Task: estimate the HSE06 result for C$_{12}$H$_{16}$NiS$_8$ (space group P1).
Answer: calculated bandgap 0.34 eV